Computed values

Cs$_{4}$Mg$_{2}$Pb$_{2}$As$_{3}$P (Fmm2) | PET-MAD-S 1.6 (machine-learned potential) | volume 34.1 Å³/atom